Computed values

We ran transition-state theory on rev-vdW-DF2//r2SCAN+rVV10 on HfCl4 adsorbed on a full inhibitor layer of dichlorodimethylsilane (bound by SiMe2Cl2 + H* → SiC2H6Cl* + HCl; 3.3 per nm²) on OH-terminated amorphous HfO2 (6.7 OH nm⁻²) (1.19 nm² cell) (remark: not checked against measurements; one patch of a glass that a learned potential made; with estimated vibrations) and found that its Arrhenius desorption activation energy of the intact molecule at 250 °C is 0.55 eV, its log10 of the molecular desorption rate constant in s⁻¹ at 150 °C is 11.7 and its log10 of the molecular desorption rate constant in s⁻¹ at 250 °C is 12.9.
We ran rev-vdW-DF2//r2SCAN+rVV10 on the reaction [C6H9]* + RuO4 → [C6H9]O2RuO2* at a full inhibitor layer of 1-hexyne (bound by BuCCH → C6H9* + ½ H2; 5.6 per nm²), less one molecule per cell, on bare TiN(100) surface (1.78 nm² cell) (remark: not checked against measurements; an unconfirmed saddle; its electronic state is in doubt; other bonds change too) and found that its E_TS − E(separated reactants) is -3.77 eV.